Within revTPSS, a neutral C vacancy (next to 6 W) in TaW2C3 [P-6m2] (24-atom cell) is found to have a mean density of states in a window of roughly ±0.4 eV centred on E_F of 0.353 states/eV per atom.

Within DFT-r2SCAN, a sheet of NbWMo2S8 [Pm] (1 layer) (remark: doubtful: it includes the strain energy of another functional's geometry) is found to have a formation enthalpy of -1.02 eV per atom.

Within DFT-PBE, the (11-20) IrCoSi4 surface [R-3m, rhombohedral] (3.9 Å film) is found to have a mean density of states in a window of roughly ±0.2 eV centred on E_F of 0.473 states/eV per atom.

Experimentally, ZnTiO3 (R-3) has a formation enthalpy of -309.1 kcal/mol (298 K). Within MACE-MPA-0 (machine-learned potential), ZnTiO3 [Pna21] is found to have a formation enthalpy of -2.47 eV per atom.

Within DFT-PBEsol, the (100) PtNiGeSi surface [Pmn21, orthorhombic] (5.3 Å film) is found to have a mean density of states in a window of roughly ±0.2 eV centred on E_F of 0.439 states/eV per atom.

the (111) L12 MnNi3 surface (6.1 Å film) was studied in DFT-PBEsol, where its γ_surf equals 2.45 J/m².

Within PET-MAD-S 1.6 (machine-learned potential), the (11-20) surface of HgZnSeTe [R3m] (4.3 Å film) is found to have a γ_surf of 0.23 J/m².

Within r²SCAN+rVV10, the (100) TiSi surface [Cmmm, orthorhombic] (5.4 Å film) is found to have a mean density of states in a window of roughly ±0.2 eV centred on E_F of 0.781 states/eV per atom.

Within SCAN, a freestanding sheet of SnPb3Te2Se2 (remark: doubtful) is found to have an E_vac − E_VBM of 4.23 eV.

The neutral point defect O(i) in hexagonal diamond Si (36-atom cell, from the pure elements) was studied in DFT-PBE, where its formation enthalpy equals -2.50 eV.

Within DFT-r2SCAN, a neutral As vacancy (site 3 of 3) in Ga2Al2As3Sb [R3m] (32-atom cell, from the pure elements) (remark: doubtful: it includes the strain energy of another functional's geometry) is found to have a formation enthalpy of 3.63 eV.

Within DFT-PBEsol, TiBrCl [P4/nmm, tetragonal] (remark: doubtful) is found to have an electron band mass of 1.06 mₑ.

Within DFT-PBE, the neutral point defect V(Si) (site 1 of 5) in SnSi5C6 [P3m1, trigonal] (36-atom cell, from the pure elements) is found to have a formation enthalpy of 7.07 eV.

TaNbC [P3m1, trigonal] was studied in optB88-vdW (remark: doubtful), where its average band velocity magnitude at E_F equals 3.161 10⁵ m/s.

Within DFT-r2SCAN, S-phase MgCuAl2 is found to have a mean density of states in a window of roughly ±0.2 eV centred on E_F of 0.272 states/eV per atom.

VWO5 [Pm, monoclinic] was studied in SCAN, where its net magnetic moment μ equals 0.13 Bohr magnetons per atom.

Cd2HgZn2S5 [Cm, monoclinic] was studied in DFT-PBE, where its lattice parameter along the a axis equals 7.021 Å, its length of lattice vector b equals 4.054 Å and its lattice parameter c equals 16.91 Å.

Within DFT-r2SCAN, AlBN2 [Pmc21, orthorhombic] is found to have a computed bandgap of 4.75 eV.

Within DFT-r2SCAN, the (11-20) VMoN2 surface [P-6m2, hexagonal] (5.6 Å film) is found to have a work function Φ of 3.82 eV.

Within SCAN, the point defect As(P) in SrIrP [P213, cubic] (25% As) is found to have a mean density of states in a window of roughly ±0.4 eV centred on E_F of 0.228 states/eV per atom.

Within PBE+D3(BJ), a freestanding sheet of Bi3SbTe6 [Cm, monoclinic] (1 layer) is found to have a CBM depth below vacuum of 4.29 eV.

the (11-20) TaSiC2 surface [P63mc, hexagonal] (6.4 Å film) was studied in DFT-PBE, where its work function Φ equals 3.68 eV.

Pt2Mo-type VNi2 [Immm] was studied in DFT (LDA), where its mean density of states in a window of roughly ±0.2 eV centred on E_F equals 0.898 states/eV per atom and its average band velocity magnitude at E_F equals 3.360 10⁵ m/s.

The (0001) surface of Si3As3N [P63/m] (9.6 Å film) was studied in PBE+D3, where its CBM depth below vacuum equals 4.09 eV.

Within DFT-r2SCAN, the neutral point defect V(Cu) in AgCuAl2 [P2/m, monoclinic] (32-atom cell, from the pure elements) is found to have a formation enthalpy of 0.68 eV.

Within DFT-PBEsol, InAl2GaAs3Sb [Cm, monoclinic] is found to have a mean interatomic distance between gallium and its 4 nearest neighbouring atoms of 2.506 Å and a mean interatomic distance between aluminum and its 4 nearest neighbouring atoms of 2.536 Å.

the (100) In4AlP2As3 surface [C2, monoclinic] (18.7 Å film) was studied in DFT-PBE (remark: doubtful: it includes the strain energy of another functional's geometry), where its γ_surf equals 0.74 J/m².

Within vdW-DF-C09, WMoO6 [Pm, monoclinic] is found to have a formation enthalpy of -2.18 eV per atom.

Within DFT-PBEsol, a (110) film of W (about 13 Å thick, with Ag for the outermost W) is found to have a work function Φ of 4.60 eV.

Within MEAM (force field), the (0001) CoCu2 surface [P-3m1, trigonal] (12.7 Å film) is found to have a γ_surf of 1.24 J/m².

Within PET-MAD-S 1.6+D3(BJ) (machine-learned potential), Al2In2P2AsSb [Pmm2] is found to have a bulk modulus B_0 of 64 GPa.

A freestanding sheet of tungstenite (WS2) [P63/mmc, hexagonal] (1 layer) was studied in r²SCAN+rVV10, where its cleavage energy E_cl equals 0.37 J/m².